First-principles data

a-Al₃O₃N, reaction Al-N + H2 → Al-H + H-N of one molecule with one Al-N bond, at one 1.97 Å bond picked as typical, with the attacked Al bonded to 3 O and 2 N, and the leaving N to 4 Al at angles of 88°, 98° and 124° to the bond, at the transition state by r²SCAN+rVV10 (remark: a learned potential made the glass; other bonds change too) → Bader charge of the attacked Al 2.46 e, Bader charge of the leaving N -2.13 e, Bader charge of the molecule's attacking H -0.60 e, Bader charge of the transferred H 0.32 e